When Fe3Co7 [C2/m] is calculated with r2SCAN+rVV10, the net magnetic moment μ is 2.19 μB per atom.

When MoTa7Li8O24 [Cm, #8] is calculated with r2SCAN meta-GGA, the cell volume per atom is 10.2 Å^3/atom.

We ran the study of a defect (r2SCAN, against HSE06's band edges) on Ge on Sc's site in Sc11Nb3O24 [P1] and found that its energy of formation of the defect with the Fermi energy at the gap centre, in the growth limit that favours it is 0.11 eV.

We ran r2SCAN+rVV10 on Nb15In16PdO48 [P1, #1] and found that its compression modulus is 51 GPa.

We ran HSE06 hybrid DFT on PbAgBr3 [R3c, #161] and found that its calculated direct gap Eg^dir is 3.45 eV.

In experiments on GaAgTe2 (I-42d), the band gap is 1.32 eV (chalcopyrite, 298 K, direct). We ran r2SCANh on chalcopyrite GaAgTe2 and found that its calculated band-gap energy is 1.29 eV.

We ran r2SCAN with the RPA's correction on a neutral N vacancy in MgTiN2 [R-3m] and found that its formation energy of a neutral N vacancy including the random phase approximation correction is 2.64 eV.

When BaAg6F12 [R-3m] is calculated with the study of doping limits (r2SCAN, against HSE06's band edges), the n-type dopability limit below the conduction-band minimum (CBM) is -0.53 eV, the p-type pinning energy relative to the VBM is -0.14 eV and the lower of the n-type and p-type doping limits is -0.53 eV.

We ran r2SCAN meta-GGA on skutterudite NiSb3 and found that its cell volume per atom is 24.2 Å^3/atom.

When the (310) surface of Fe4Zn5 [I4/mmm] is calculated with r2SCAN meta-GGA, the work function Φ is 3.98 eV.

We ran r2SCANh on BiAg16Ca7Se16 [P-3m1, #164] and found that its cell volume per atom is 23.4 Å^3/atom.

When MgCd2Se3 [Imm2] is calculated with r2SCAN+rVV10, the ΔHf is -0.97 eV/atom.